* cristobalite-like germanium diselenide (I-42d), iron dopant on a germanium site (FeGe): r2SCAN+rVV10 m_loc(Fe), q = -1, PAW-sphere projection 3.63 Bohr magnetons, m_loc(Fe), q = -2, PAW-sphere projection 3.33 Bohr magnetons
* non-crystalline In-Ga-Zn oxide with In, Ga and Zn in a 2:1:3 molar ratio: r2SCAN (remark: a learned potential made the glass) mean bond length between In and O 2.187 Å, mean bond length between Ga and O 1.885 Å, mean bond length between Zn and O 2.008 Å, mean In coordination number 5.52, mean Ga coordination number 4.26, mean Zn coordination number 4.17
* NiCp adsorbed on Al/Ni-terminated NiAl(110) precovered with 0.6 Ni(Cp) per nm², surface cell area 1.64 nm²: rev-vdW-DF2 (remark: this method missed its lab check on clean surfaces) energy of formation from Ni(s), CH4(g) and H2(g) 5.01 eV
* single gas-phase pair of neutral N and Ca atoms, lowest-lying state found, measured from the free-atom dissociation limit: scalar-relativistic MP2 (remark: not checked against measurements) interaction energy ΔE_int at 0.1 Å 10341.8 eV, interaction energy ΔE_int at 0.125 Å 7266.1 eV, interaction energy ΔE_int at 0.15 Å 5366.1 eV, interaction energy ΔE_int at 0.2 Å 3177.4 eV, interaction energy ΔE_int at 0.25 Å 2002.5 eV, interaction energy ΔE_int at 0.3 Å 1327.2 eV
* acetylacetone (enol) adsorbed on TiN(111), with a full layer of O in the places of the next N, coverage 1.08 per nm², reacted: split into C5H7O2 (on Ti) and H (on O), 1 O-H bond opened: rev-vdW-DF2 (remark: not checked against measurements; an idealized termination; other products may be lower) reactive adsorption energy relative to the gas-phase molecule (negative = exothermic) -1.35 eV
* aqueous-phase Si–H hydrolysis by H2O in the SiH(SiH3)2-H cluster model of Si, direct reaction in pure water with 2 more waters included explicitly, no intermediate adduct: DLPNO-CCSD(T)/CBS//B3LYP-D4 plus ωB97M-V/SMD solvation (remark: this method missed its lab check; the change with temperature is unreliable) log10 of the Eyring rate constant per bond (s⁻¹) in pure water at 80 °C -12.2, log10 of the Eyring rate constant per bond (s⁻¹) in pure water at 160 °C -9.3
* hexagonal La2O3 (P-3m1), vacancy of O next to interstitial H, charge -2, spin 3/2, on the O site with 4 La at a mean 2.39 Å, about C3v symmetry: PBEsol on HSE06 geometries (remark: the ground state is unsure) sum of H atomic spin populations 0.29 electrons, sum of La atomic spin populations 1.78 electrons, sum of O atomic spin populations 0.93 electrons
* a 5-atom Ti cluster on Cu(111), unreacted with the surface: RPBE (remark: the same calculation in r2SCAN+rVV10 missed its lab check) energy of the heaped or upright form less the flat-lying form 0.09 eV
* *SiH3F → *SiH2F + *H on the Ni/Si-terminated NiSi(111) facet: rev-vdW-DF2 (remark: this method missed its lab check; no saddle was found on the path) peak energy of the proposed reaction pathway with respect to the adsorbed reactant 0.14 eV, apparent activation energy along the proposed path, relative to the reactant in the gas phase -0.17 eV
* wz-AlN:Mg,Ti with 8.33% Mg and 8.33% Ti as percentages of all cation sites, (0001) epitaxial film, -3% biaxial strain, alloy modeled by one Al40Mg4Ti4N48 SQS: r2SCAN (remark: not checked against measurements) static dielectric tensor component ε11 = ε22 at constant strain (3 ∥ c) 8.18, c-axis static dielectric constant, strain-clamped 10.07
* pristine tetragonal SrTiO3(001) with TiO2 termination, etch step CH3F(g) → CH3 (on 1 O) + F (on 1 Ti) (CH3F breaking its C-F bond), 1.21 nm² surface cell: ωB97M-V//r2SCAN+rVV10 (remark: not checked against measurements) E_ads before reaction (negative = bound) -0.71 eV, reaction energy relative to the separated reactants -1.84 eV
* an N vacancy near the interface of pseudomorphic Al0.25Ga0.75N on GaN(0001), 0.9 Å into the GaN from interface 2, the N face, (000-1), of GaN against Al0.25Ga0.75N, at a site bonded to 1 Al + 3 Ga: HISS (remark: one site in one model; shallow levels aren't counted) stable charge state at the VBM of GaN 3 e, thermodynamically stable charge state at EF = E_CBM in GaN -1 e